DFT results

Formula	Space group	System	Theory	Remark	Result
rhombohedral GeTe	-	Ru_Ge, with the pure elements as reservoirs	r2SCAN+rVV10 with HSE06 band edges	not checked against measurements	formation energy (EF = Eg/2) 0.87 eV; stable charge state q at midgap EF 0.00 e
Al7GaN8	Cm, #8	Ta_Ga, an ordered alloy, with the pure elements as reservoirs	HSE06	a hybrid suits this metal reservoir poorly; not checked against measurements	formation energy (EF = Eg/2) 0.62 eV; stable charge state q at midgap EF 2 e; E_f(q = +2, EF = E_VBM) -4.61 eV; E_f(q = +1, EF = E_VBM) -1.32 eV; E_f(q = 0, EF = E_VBM) 2.67 eV; E_f(q = -1, EF = E_VBM) 7.78 eV
ferroelectric orthorhombic HfO2	-	Mg_i, with the pure elements as reservoirs	r2SCAN with HSE06 band edges	a lower state may be missing; not checked against measurements	formation energy (EF = Eg/2) 1.05 eV; stable charge state q at midgap EF 2 e
rhombohedral TiBaO3	-	Cu_i, with the pure elements as reservoirs	r2SCAN with HSE06 band edges	a lower state may be missing; not checked against measurements	formation energy (EF = Eg/2) 2.73 eV; stable charge state q at midgap EF 2 e
3C-SiC	F-43m, #216	Ir_Si, with the pure elements as reservoirs	HSE06	a hybrid suits this metal reservoir poorly; not checked against measurements	formation energy (EF = Eg/2) 3.92 eV; stable charge state q at midgap EF 1 e; E_f(q = +1, EF = E_VBM) 2.81 eV; E_f(q = 0, EF = E_VBM) 4.67 eV
ZnTe	-	S_Te, with the pure elements as reservoirs	r2SCAN+rVV10 with HSE06 band edges	not checked against measurements	formation energy (EF = Eg/2) -0.49 eV; stable charge state q at midgap EF 0.00 e
CuAu-ordered AlGaAs2	P-4m2, #115	Si_As, an ordered alloy, with the pure elements as reservoirs	rev-vdW-DF2 with HSE06 band edges	not checked against measurements	formation energy (EF = Eg/2) 1.32 eV; stable charge state q at midgap EF -1 e
ZrHfO4	Cmmm, #65	Cr_Hf, with the pure elements as reservoirs	r2SCAN with HSE06 band edges	not checked against measurements	formation energy (EF = Eg/2) 4.89 eV; stable charge state q at midgap EF -1 e
BN	F-43m, #216	Ta_B, with the pure elements as reservoirs	r2SCAN with HSE06 band edges	not converged with the cell's size; not checked against measurements	formation energy (EF = Eg/2) 10.43 eV; stable charge state q at midgap EF 1 e
bixbyite In2O3	-	Cd_In, on the 24d site with 6 O neighbours at a mean 2.19 Å, with the pure elements as reservoirs	r2SCAN with HSE06 band edges	a lower state may be missing; not checked against measurements	formation energy (EF = Eg/2) 3.15 eV; stable charge state q at midgap EF -1 e
Te-I	-	Ni_i, with the pure elements as reservoirs	rev-vdW-DF2 with HSE06 band edges	an unsure finite-size correction; a lower state may be missing; not checked against measurements	formation energy (EF = Eg/2) 0.49 eV; stable charge state q at midgap EF 0.00 e
cubic perovskite TiSrO3	-	Mg_Ti, with the pure elements as reservoirs	r2SCAN with HSE06 band edges	not checked against measurements	formation energy (EF = Eg/2) 4.10 eV; stable charge state q at midgap EF -2 e